{"compound": "ZrNb2MoN4", "space_group": "P3m1", "system": "(11-20) surface, 6.0 Å film", "method": "LDA", "WF [eV]": 3.58}
{"compound": "Ti6GaN", "space_group": "R-3", "method": "PBEsol", "volume [Å³ per atom]": 14.8}
{"compound": "Ca2IrO4", "space_group": "Cmmm", "system": "neutral Ir-on-Ca antisite, 28-atom cell, from the pure elements", "method": "MS-B86bl", "remark": "doubtful: it includes the strain energy of another functional's geometry", "defect formation enthalpy ΔH_f [eV]": 6.40}
{"compound": "Bi2Sn3As6", "space_group": "Cm", "system": "Al substituting for Sn (site 1 of 3), 1 in 9", "method": "PET-OMAD-S (machine-learned potential)", "substitution energy E_sub [eV]": 0.00}
{"compound": "B2 cobalt aluminide", "system": "tungsten replacing aluminum (W_Al), substitution level 1/16", "method": "r2SCAN", "unit cell dimension a [Å]": 2.845, "mean distance between the dopant and its 8 nearest neighbours [Å]": 2.447, "per-atom volume change ΔV/V_0 [%]": 2.304}
{"compound": "Sc2CrPt9", "space_group": "P4/mmm", "method": "r2SCAN", "average DOS within approximately ±0.4 eV of the Fermi level [states/eV per atom]": 0.792, "degree of spin polarisation around E_F [%]": 26.26, "highest spin moment of any atom [Bohr magnetons]": 3.315}
{"compound": "MoPtPd", "space_group": "Imm2", "method": "r2SCAN", "volume [Å³ per atom]": 14.9}
{"compound": "CuAu-type NiPt", "system": "iridium replacing platinum (Ir_Pt), substitution level 1/16", "method": "BEEF-vdW", "average DOS within approximately ±0.4 eV of the Fermi level [states/eV per atom]": 1.444, "degree of spin polarisation around E_F [%]": -30.91, "net spin magnetization integrated over the cell [Bohr magnetons]": 16.12, "highest spin moment of any atom [Bohr magnetons]": 0.685}
{"compound": "CaZrAs2O8", "space_group": "C2/m", "method": "MACE-MPA-0 (machine-learned potential)", "Debye temperature from elastic wave velocities [K]": 412.9}
{"compound": "δ-Pd2Al3", "system": "silicon replacing palladium (Si_Pd), substitution level 1/18", "method": "HSE06", "average DOS within approximately ±0.4 eV of the Fermi level [states/eV per atom]": 0.178}
{"compound": "tetragonal strontium hafnate", "system": "zirconium replacing strontium (Zr_Sr), substitution level 1/8", "method": "PBEsol", "substitution energy E_sub [eV]": 4.44}
{"compound": "Pd2Ge3", "space_group": "Pnma", "system": "(100) surface, 8.4 Å film", "method": "r2SCAN", "calculated electronic band gap [eV]": 0.00}
{"compound": "MgFe4Sn6 (001) surface", "space_group": "I-42m", "system": "9.5-Å-thick slab", "method": "r2SCAN", "WF [eV]": 4.52}
{"compound": "K2PbHfSe4", "space_group": "P2/m", "system": "neutral Pb vacancy, 32-atom cell, from the pure elements", "method": "r2SCAN", "defect formation enthalpy ΔH_f [eV]": 2.86}
{"compound": "Mg6La2Ge3", "space_group": "P-62m", "system": "(10-10) surface, 21.3 Å film", "method": "r2SCAN", "calculated electronic band gap [eV]": 0.00}
{"compound": "IrAlF6 (10-10) surface", "space_group": "R-3", "system": "7.1-Å-thick slab", "method": "HSE06", "average nearest-neighbor distance [Å]": 1.791, "slab thickness between the outermost nuclei [Å]": 8.351, "shortest interatomic distance [Å]": 1.619}
{"compound": "Ni7Al", "space_group": "Fm-3m", "system": "cadmium replacing aluminum (Cd_Al), substitution level 1/4", "method": "LDA", "average DOS within approximately ±0.4 eV of the Fermi level [states/eV per atom]": 1.394, "degree of spin polarisation around E_F [%]": -32.98, "net spin magnetization integrated over the cell [Bohr magnetons]": 10.38, "highest spin moment of any atom [Bohr magnetons]": 0.413}
{"compound": "Mg2Rh4AlSi", "space_group": "P4/mmm", "method": "MS-B86bl", "average DOS within approximately ±0.4 eV of the Fermi level [states/eV per atom]": 0.180}
{"compound": "Co3Al4 (11-20) surface", "space_group": "R3m", "system": "5.4-Å-thick slab", "method": "HSE06", "remark": "doubtful", "WF [eV]": 4.12}
{"compound": "Ti11PbAu4", "space_group": "Immm", "system": "small pair separation", "method": "HSE06", "average DOS within approximately ±0.4 eV of the Fermi level [states/eV per atom]": 0.642}
{"compound": "Ba3UFeSe6", "space_group": "R-3c", "method": "SCAN+rVV10", "remark": "not the ground state", "average DOS within approximately ±0.4 eV of the Fermi level [states/eV per atom]": 0.420, "degree of spin polarisation around E_F [%]": 25.22, "highest spin moment of any atom [Bohr magnetons]": 3.361}
{"compound": "Mg2RuIn", "space_group": "P63/mmc", "system": "(0001) surface, 16.7 Å film", "method": "rev-vdW-DF2", "average DOS within approximately ±0.2 eV of the Fermi level [states/eV per atom]": 0.589}
{"compound": "BaRh2P2", "space_group": "I4/mmm", "system": "neutral rhodium-on-phosphorus antisite defect (Rh_P), 25-atom host supercell, chemical potentials taken from the elemental phases", "method": "HSE06", "remark": "doubtful: it includes the strain energy of another functional's geometry", "defect formation enthalpy ΔH_f [eV]": 0.92}
{"compound": "chalcopyrite-type CuPN2", "system": "germanium replacing nitrogen (Ge_N), 5% Ge doping", "method": "r2SCAN", "net spin magnetization integrated over the cell [Bohr magnetons]": 1, "highest spin moment of any atom [Bohr magnetons]": 0.117}
{"compound": "tantalum digermanide", "space_group": "P3212", "method": "optB88-vdW", "average DOS within approximately ±0.4 eV of the Fermi level [states/eV per atom]": 0.320}
{"compound": "ZrWMo2S8", "space_group": "P3m1", "method": "OFR2", "average DOS within approximately ±0.4 eV of the Fermi level [states/eV per atom]": 0.143}
{"compound": "NaAlP2S6", "space_group": "Fdd2", "system": "neutral vacant aluminum site (Va_Al), supercell of 40 atoms", "method": "r2SCAN", "net spin magnetization integrated over the cell [Bohr magnetons]": 1, "highest spin moment of any atom [Bohr magnetons]": 0.168}
{"compound": "Rh2Pt9Au", "space_group": "P4/mmm", "system": "Ag substituting for Rh, 1 in 4", "method": "MACE-MPA-0 (machine-learned potential)", "substitution energy E_sub [eV]": 0.17}
{"compound": "Sr2FeO3Br", "space_group": "P4/nmm", "system": "two-dimensional crystal, 1 monolayer", "method": "PBEsol+DMFT", "largest persistent d-electron local moment in the paramagnet [Bohr magnetons]": 4.652, "largest instantaneous d-shell magnetic moment [Bohr magnetons]": 4.684}
{"compound": "WV2IrO8", "space_group": "Imm2", "system": "neutral vacant oxygen site (Va_O) (site 4 of 4), 36-atom host supercell, chemical potentials taken from the elemental phases", "method": "r2SCAN", "defect formation enthalpy ΔH_f [eV]": 4.30}
{"compound": "SiGeBi2Te6", "space_group": "P31m", "method": "PBEsol+D3", "max. Γ phonon freq. (computed cell) [cm⁻¹]": 404.1, "mixing enthalpy with respect to P-31m SiBiTe3 and P-31m GeBiTe3 [meV per atom]": 0.960}
{"compound": "SrZnSi (11-20) surface", "space_group": "P63/mmc", "system": "6.4-Å-thick slab", "method": "HSE06", "remark": "doubtful", "E_vac − E_CBM [eV]": 3.53}